DFT results

| Compound | Space group | System | Method | Computed direct gap Eg,dir [eV] |
|---|---|---|---|---|
| potassium niobate (KNbO3) | Amm2, orthorhombic | +2.25% [001]/[100] shear strain | evGW0@r2SCAN | 4.782 |
| K2Li4LaAcAs4 | C2/m, monoclinic | (001) plane strained biaxially by +1% | HISS+SOC | 1.636 |
| Al3PSb2 | Pmm2, orthorhombic | using the Ga3PSb2 cell parameters | HSE06 | 1.031 |
| CdAl4P4Te | R3m, rhombohedral | using the CdAl4P4Se cell parameters | BEEF-vdW | 0.957 |